Within HSE06, Ba$_8$Mn$_3$N$_8$ (space group C2/m) is found to have a calculated energy band gap of 0.00 eV. K2CeAcTe4 (space group P2/m) was studied in HSE06, where its calculated energy band gap equals 2.36 eV. Ba$_3$Ge$_2$Te$_6$ (space group I4/mmm) was studied in HSE06, where its calculated energy band gap equals 0.00 eV. Within HSE06, LaCuO$_3$ (space group Pm$\bar{3}$m) is found to have a calculated energy band gap of 1.54 eV. C$_{12}$H$_{21}$NO$_2$ (space group Cc) was studied in r²SCAN+rVV10, where its calculated energy band gap equals 5.99 eV. Within HSE06, Ba$_2$CaS$_3$ (space group P$\bar{3}$m1) is found to have a calculated energy band gap of 3.02 eV. CaSbF$_5$ (space group C2/c) was studied in HSE06, where its calculated energy band gap equals 4.04 eV. Within r2SCAN, WNi2Si3 (space group Pmc21) is found to have a calculated energy band gap of 0.00 eV. TlNpSbO6 (space group No. 74) was studied in HSE06, where its calculated energy band gap equals 2.95 eV. Within r2SCAN, Fe$_2$NiGa (space group P4/mmm) is found to have a calculated energy band gap of 0.00 eV. K$_2$CeUS$_4$ (space group P2/m) was studied in HSE06, where its calculated energy band gap equals 0.71 eV. Within r2SCAN, Ni14CuSn (space group Amm2) is found to have a calculated energy band gap of 0.00 eV.